Computed values

At the PBEsol ΔSCF on r²SCAN+rVV10 geometries level, a surface O atom (bonded to 2 Hf, and to In of the adsorbate; level with the adsorbate-free surface's top heavy atom) beside intact adsorbed InMe3 on clean m-HfO2(001) (areal coverage of 0.95 per square nanometer) (remark: its lab check passed, but had no case like this; the surface is metastable, as it has a lower form) shows an O 1s core-level binding energy (CLBE, from the surface's pre-adsorption vacuum level, aligned to one measured peak) of 535.64 eV and an O 1s binding energy shift relative to the substrate peak of -0.54 eV.
At the PBEsol ΔSCF on r²SCAN+rVV10 geometries level, an O atom (bonded to H and C; donating an H bond to O) of intact adsorbed hexafluoroacetylacetone (enol) on fluorinated wurtzite ZnO(10-10) with 11.9 F per nm² (areal coverage of 0.75 per square nanometer) (remark: its lab check passed, but had no case like this; the surface is metastable, as it has a lower form; at best metastable, as a reacted form is lower; a bond of the surface opens; less sure, as electrons probably drifted into a level that the hole pulls down) shows an O 1s core-level binding energy (CLBE, from the surface's pre-adsorption vacuum level, aligned to one measured peak) of 540.66 eV and an O 1s binding energy shift relative to the substrate peak of 3.47 eV.
According to PBEsol ΔSCF on r²SCAN+rVV10 geometries, an O atom (in a molecule with no bond to the surface; bonded to B and C; accepting an H bond from O; one of 3 alike) of intact adsorbed B(OEt)3 on SiO2(101) (α-cristobalite, single SiOH: 4.9 nm⁻²) (areal coverage of 0.61 per square nanometer) (remark: its lab check passed, but had no case like this) has an O 1s core-level binding energy (CLBE, from the surface's pre-adsorption vacuum level, aligned to one measured peak) of 538.90 eV and an O 1s binding energy shift relative to the substrate peak of 0.96 eV.